DFT results

Compound & Space group & System & Method & Remark & Result \\
\hline
Pt5PdGe2Si & Amm2 & (010) surface, 11.4 Å film & r2SCAN+D3(BJ) & - & work function φ 4.98 eV \\
tetragonal Sn2Mg6Ba & P4/mmm, #123 & aluminum on the magnesium site (AlMg) (14-fold site), site fraction 1/24 & HSE06 & - & average DOS within approximately ±0.4 eV of the Fermi level 0.291 states/eV per atom \\
trigonal Ga2Cu2ScMg(11-20) & P-3m1, #164 & 6.4-Å-thick slab & HSE06 & - & average DOS within approximately ±0.2 eV of the Fermi level 0.461 states/eV per atom \\
orthorhombic FeLuO3(1 0 0) & Pnma, #62 & 8.3-Å-thick slab & PBEsol+DMFT & - & largest local d moment surviving at long times in the paramagnet 4.662 Bohr magnetons; max. d-shell μ_inst 4.693 Bohr magnetons \\
tetragonal ZnLi3Ru2Zr6 & I4mm, #107 & - & PBEsol & - & volume per atom 17.6 Å^3/atom \\
tetragonal Cd4AsSe2I & I-4, #82 & - & PBEsol & - & E_form -0.43 eV atom⁻¹ \\
orthorhombic Pt2YGe(0 0 1) & Pnma, #62 & 8.3-Å-thick slab & HISS & doubtful: it includes the strain energy of another functional's geometry & surface energy γ 1.50 J m⁻² \\
Cs2CoSeSF & P3m1 & - & r2SCAN & - & Cs2CoS2F–Cs2CoSe2F mixing energy (P-3m1 endmembers as reference) 2.608 meV/atom \\
tetragonal IrRb3O4 & I4/mmm, #139 & - & PBEsol & - & c13 16.01 GPa; c33 39.91 GPa; c44 10.93 GPa; maximum spin magnetic moment on a single atom 0.747 Bohr magnetons; isotropic Poisson ratio (VRH) 0.282 \\
Sc2GeTe & R3m & (11-20) surface, 4.0 Å film & r2SCAN & doubtful: it includes the strain energy of another functional's geometry & surface energy γ 1.03 J m⁻² \\
cubic WCaF6(0 0 1) & Fm-3m, #225 & 12.6-Å-thick slab & PBEsol & - & surface energy γ 0.28 J m⁻² \\
hexagonal AlAuHf & P6_3/mmc, #194 & - & PBEsol & - & average DOS within approximately ±0.2 eV of the Fermi level 0.815 states/eV per atom; shear modulus (VRH average) 52.91 GPa; VRH Young's modulus 141.3 GPa; c11 252.0 GPa; c12 98.76 GPa; c13 125.0 GPa \\
rhombohedral AlY3O & R-3m, #166 & iron on the aluminum site (FeAl), site fraction 1/7 & PBEsol & - & ΔE_sub 1.82 eV \\
rhombohedral CuSrBaGe(11-20) & R3m, #160 & 6.5-Å-thick slab & HSE06 & doubtful: it includes the strain energy of another functional's geometry & surface energy γ 0.57 J m⁻² \\
Pd2AsTe & P21/c & (100) surface, 8.1 Å film & r2SCAN+D3(BJ) & - & surface energy γ 0.56 J m⁻² \\
monoclinic Bi2RuNaO6(0 0 1) & P2_1/c, #14 & 8.0-Å-thick slab & HISS & not the ground state; doubtful: this k-mesh is coarse for a metal & IP 5.73 eV \\
rhombohedral PbLiNaGeCl6 & R3, #146 & - & HSE06 & - & volume per atom 28.7 Å^3/atom \\
LiNbO3-type ReLiO3 & - & neutral lithium-on-rhenium antisite (LiRe), 40-atom supercell & r2SCAN & - & average DOS within approximately ±0.4 eV of the Fermi level 0.336 states/eV per atom \\
trigonal Pd2SbTe3 & P-3, #147 & niobium on the antimony site (NbSb), site fraction 1/6 & HSE12 & - & average DOS within approximately ±0.4 eV of the Fermi level 0.335 states/eV per atom \\
tetragonal Mn4TaHf3 & P4/mmm, #123 & bismuth on the tantalum site (BiTa), site fraction 1/4 & r2SCAN+rVV10 & - & average DOS within approximately ±0.4 eV of the Fermi level 0.869 states/eV per atom; spin polarization near EF -41.22 %; maximum spin magnetic moment on a single atom 2.886 Bohr magnetons \\
rhombohedral SnPbO3(11-20) & R-3c, #167 & 5.8-Å-thick slab & PBEsol & - & CBM depth below vacuum 1.81 eV \\
cubic NaFr2AsBr6(1 1 0) & Fm-3m, #225 & 11.7-Å-thick slab & r2SCAN & - & CBM depth below vacuum 3.64 eV \\
LaLuRh5B4 & Fmm2 & - & PET-OMAD-S (machine-learned potential) & - & bulk modulus 182 GPa \\
half-Heusler ErAuSn & F-43m & - & PBEsol & - & computed energy band gap 0.00 eV \\